DFT results

Calculations on Si at the Σ7 (321)[-111] symmetric tilt grain boundary in bcc W (substituting for W 2.1 Å from the boundary plane, one solute atom per 0.94 nm²) with r²SCAN (remark: this method missed its lab check) yield a segregation energy from a substitutional site in bulk W (negative if bound) of -0.42 eV.